Simulation summary

* tetragonal TiAgAuGa (#129): HSE06 average DOS within approximately ±0.4 eV of the Fermi level 0.405 states/eV per atom, spin polarization ratio near the Fermi energy 6.76 %, maximum atom-resolved spin moment 1.037 μ_B, mixing enthalpy with respect to P4/mmm TiAu₂Ga and P4/mmm TiAg₂Ga -16.83 meV atom⁻¹
* trigonal Ta₃WCo₈ (#156): r2SCAN average DOS within approximately ±0.4 eV of the Fermi level 1.369 states/eV per atom
* Nb2FeGa3 (P63/mmc): HSE06 average DOS within approximately ±0.4 eV of the Fermi level 0.296 states/eV per atom, spin polarization ratio near the Fermi energy -17.63 %, maximum atom-resolved spin moment 2.652 μ_B
* tetragonal PtCuAl₆ (#123), neutral copper-on-aluminum antisite defect (site 1 of 3), 32-atom supercell: PBEsol average DOS within approximately ±0.4 eV of the Fermi level 0.375 states/eV per atom
* trigonal Mg₃AgZn₈ (#156), neutral vacancy on the magnesium sublattice (next to 4 Mg and 12 Zn), 36-atom supercell: PBEsol average DOS within approximately ±0.4 eV of the Fermi level 0.251 states/eV per atom
* triclinic Sc₆GeAs₂Te₃ (#2), neutral germanium-on-scandium antisite defect (next to 3 As and 3 Te), 36-atom supercell: r2SCAN average DOS within approximately ±0.4 eV of the Fermi level 0.351 states/eV per atom
* tetragonal PtPdSn₄ (#123), gold dopant on a platinum site, 1 out of 4: LDA average DOS within approximately ±0.4 eV of the Fermi level 0.407 states/eV per atom
* trigonal Ti₂Ni₃CuAl₂ (#156), silver dopant on a nickel site (next to 3 Al, 1 Cu, 3 Ni and 4 Ti), 1 out of 12: r2SCAN+rVV10 average DOS within approximately ±0.4 eV of the Fermi level 0.516 states/eV per atom
* tetragonal MnCoZn₂ (#99), neutral zinc-on-manganese antisite defect, 32-atom supercell: PBEsol (remark: doubtful: it relaxed to a cell whose proportions differ from the given one's by over 8%) average DOS within approximately ±0.4 eV of the Fermi level 0.620 states/eV per atom, spin polarization ratio near the Fermi energy 5.05 %, net μ_spin per cell 2.371 μ_B, maximum atom-resolved spin moment 2.066 μ_B
* orthorhombic ZrNbCN (#25), neutral vacancy on the zirconium sublattice (next to 4 C and 2 N), 32-atom supercell: LDA average DOS within approximately ±0.4 eV of the Fermi level 0.315 states/eV per atom
* MgPd2 (Pnma): r2SCAN average DOS within approximately ±0.4 eV of the Fermi level 0.316 states/eV per atom
* tetragonal Fe₂CoGa (#123): r2SCAN+rVV10 average DOS within approximately ±0.4 eV of the Fermi level 0.518 states/eV per atom, spin polarization ratio near the Fermi energy -32.24 %, maximum atom-resolved spin moment 2.765 μ_B
* orthorhombic TiTaW₁₄ (#65): PBEsol average DOS within approximately ±0.4 eV of the Fermi level 0.418 states/eV per atom
* Y5Rh2Ag (Fmmm): PBEsol average DOS within approximately ±0.4 eV of the Fermi level 0.911 states/eV per atom
* Ni3GeSi2 (P21/m), neutral Ge-on-Ni antisite (next to 2 Ge, 4 Ni and 4 Si), 24-atom cell: HSE06 average DOS within approximately ±0.4 eV of the Fermi level 0.261 states/eV per atom
* orthorhombic Ta₃Nb₄N₇ (#38), hafnium dopant on a niobium site (site 4 of 4), with 12.5% hafnium: r2SCAN+SOC average DOS within approximately ±0.4 eV of the Fermi level 0.204 states/eV per atom
* monoclinic Fe₁₃Si₂ (#12): r2SCAN average DOS within approximately ±0.4 eV of the Fermi level 0.558 states/eV per atom, spin polarization ratio near the Fermi energy -31.76 %, maximum atom-resolved spin moment 2.717 μ_B
* ZrTiSe4 (C2/m): rVV10 average DOS within approximately ±0.4 eV of the Fermi level 0.297 states/eV per atom
* tetragonal LaY₂Pd₉ (#123), neutral nitrogen in an interstitial position, 24-atom supercell: r2SCAN average DOS within approximately ±0.4 eV of the Fermi level 0.232 states/eV per atom
* monoclinic WAs₂ (#12), lithium dopant on a tungsten site, 1 out of 12: AM05 average DOS within approximately ±0.4 eV of the Fermi level 0.380 states/eV per atom
* YRhAl4Ge2 (R-3m): PBEsol average DOS within approximately ±0.4 eV of the Fermi level 0.274 states/eV per atom
* rhombohedral TiNiAl₅ (#160), zirconium dopant on a titanium site, 1 out of 4: LDA average DOS within approximately ±0.4 eV of the Fermi level 0.531 states/eV per atom
* Mg2PtGaO6 (R3), neutral Ga-on-Pt antisite, 40-atom cell: PBEsol (remark: doubtful: the average over energy may be far from the value at the Fermi level itself, and can even change the other way) average DOS within approximately ±0.4 eV of the Fermi level 0.450 states/eV per atom
* MAX-phase V₂GaC, molybdenum dopant on a vanadium site, 1 out of 16: MVS average DOS within approximately ±0.4 eV of the Fermi level 0.533 states/eV per atom
* Mg2Au4AgZn (P4/mmm): GAM average DOS within approximately ±0.4 eV of the Fermi level 0.271 states/eV per atom
* rhombohedral Y₈Ge₃SbTe₄ (#166): TASK average DOS within approximately ±0.4 eV of the Fermi level 0.184 states/eV per atom
* rhombohedral Ta₃Co₈Sn (#160): r2SCAN average DOS within approximately ±0.4 eV of the Fermi level 0.988 states/eV per atom, spin polarization ratio near the Fermi energy -16.01 %, maximum atom-resolved spin moment 1.489 μ_B
* Ta₄AlC₃ MAX phase, copper dopant on an aluminum site, with 25% copper: r2SCAN average DOS within approximately ±0.4 eV of the Fermi level 0.317 states/eV per atom
* rhombohedral Ti₄NbCN₄ (#160), neutral vacancy on the nitrogen sublattice (site 1 of 4), 40-atom supercell: HSE06 average DOS within approximately ±0.4 eV of the Fermi level 0.294 states/eV per atom
* trigonal NbCrP (#157), chlorine dopant on a phosphorus site (next to 6 Cr and 3 Nb), 1 out of 9: HSE06 average DOS within approximately ±0.4 eV of the Fermi level 0.471 states/eV per atom, spin polarization ratio near the Fermi energy 1.29 %, net μ_spin per cell 18.64 μ_B, maximum atom-resolved spin moment 3.064 μ_B
* tetragonal Mg₂MnAu₉ (#123): PBEsol (remark: doubtful) average DOS within approximately ±0.4 eV of the Fermi level 0.357 states/eV per atom
* monoclinic Ta₂W₂S₇Se (#8), phosphorus dopant on a sulfur site (site 7 of 7), 1 out of 21: HSE06+D3(BJ) average DOS within approximately ±0.4 eV of the Fermi level 0.196 states/eV per atom